Rb3YTeO6 in R-3c, No. 167 by DFT-r2SCAN → calculated density 4.66 g/cm³, energy above the lowest-energy combination of other phases 25 meV atom⁻¹, cohesion energy 4.40 eV atom⁻¹
La4Pt6O19 in I23, No. 197 by DFT-r2SCAN → calculated density 9.05 g/cm³, energy above the lowest-energy combination of other phases -15 meV atom⁻¹, cohesion energy 5.36 eV atom⁻¹, Fermi-level density of states 0.33 per eV per atom
Cd6GeTe8 in F-43m, No. 216 by r²SCAN+rVV10 → calculated density 5.79 g/cm³, energy above the lowest-energy combination of other phases 64 meV atom⁻¹, cohesion energy 2.50 eV atom⁻¹
LiAlO2 in Fd-3m by DFT-r2SCAN → calculated density 3.46 g/cm³, energy above the lowest-energy combination of other phases 9 meV atom⁻¹, cohesion energy 5.67 eV atom⁻¹ [lab value: LiAlO2 (phase not stated): density = 2.55 g/cm³]
PdCu2Be3 in P-3m1 by r²SCAN+rVV10 → calculated density 7.14 g/cm³, energy above the lowest-energy combination of other phases 22 meV atom⁻¹, cohesion energy 4.30 eV atom⁻¹, Fermi-level density of states 0.27 per eV per atom
Ga7Al9SiAs15 in R3m, No. 160 by DFT-r2SCAN → calculated density 4.28 g/cm³, energy above the lowest-energy combination of other phases 32 meV atom⁻¹, cohesion energy 3.61 eV atom⁻¹, Fermi-level density of states 0.17 per eV per atom
TiGe in Cmcm by DFT-r2SCAN → calculated density 6.26 g/cm³, energy above the lowest-energy combination of other phases 39 meV atom⁻¹, cohesion energy 4.90 eV atom⁻¹, Fermi-level density of states 0.45 per eV per atom [lab value: TiGe (orthorhombic, Pmm2): density = 5.86 g/cm³]
HfZrFe4Si2 in P4/mmm, No. 123 by DFT-PBEsol → calculated density 9.12 g/cm³, energy above the lowest-energy combination of other phases 112 meV atom⁻¹
ReIr2Al4 in I41/amd, No. 141 by revTPSS → calculated density 11.77 g/cm³, Fermi-level density of states 0.27 per eV per atom
RuC16S7F48 in Cm, No. 8 by r²SCAN+rVV10 → calculated density 2.50 g/cm³, energy above the lowest-energy combination of other phases 579 meV atom⁻¹, cohesion energy 3.85 eV atom⁻¹
LuTa3O9 in P21/m by DFT-r2SCAN → calculated density 9.07 g/cm³, energy above the lowest-energy combination of other phases 5 meV atom⁻¹, cohesion energy 7.42 eV atom⁻¹
CoNi9 in Cmcm by DFT-r2SCAN → calculated density 9.18 g/cm³, energy above the lowest-energy combination of other phases 40 meV atom⁻¹, cohesion energy 4.63 eV atom⁻¹, Fermi-level density of states 1.09 per eV per atom